Simulation summary

At the r2SCAN+rVV10 level, As_Si in wurtzite-stannite Cu₂HgSiSe₄ (1 in 4) shows a calculated widest band gap in the vicinity of the Fermi level of 0.274 eV and a calculated gap between the highest occupied and lowest unoccupied levels of 0.000 eV.

According to r2SCAN, Zn_Al (next to 2 Al and 10 Ni) in Ni-Al compound Ni₁₃Al₃ (Amm2, #38) (1 in 6) (remark: doubtful) has an energy of substitution of 0.94 eV.

According to PBEsol, neutral Oᵢ in scandium sulfide Sc₂S (P4/nmm, #129) (24-atom cell, S-rich) has a defect formation enthalpy ΔHf of -5.61 eV.

At the HSE06 level, the (100) surface of calcium niobium nitride Ca₂NbN₃ (C2/c, #15) (9.2 Å film) shows a specific surface energy of 1.28 J m⁻².

According to r2SCAN+D3(BJ), NbPo2H (R3m) has a cell volume per atom of 21.9 Å³/atom.

At the LDA level, La₃NTeSe (P2₁/m, #11) (remark: doubtful: it includes the strain energy of another functional's geometry) shows a formation energy per atom of -1.67 eV atom⁻¹.

According to PBEsol, Ag_Bi in Sc-Sn-Bi compound Sc₅SnBi₄ (I4/m, #87) (1 in 12) has an energy of substitution of 1.81 eV.

At the PBEsol level, LaB₂C₆ (P6/mmm, #191) shows a formation energy per atom of -0.21 eV atom⁻¹.